Simulation summary

* LuBa2PO6 (Fm-3m, no. 225): r2SCAN (remark: without LO-TO splitting) highest optical phonon frequency at Γ 755 cm-1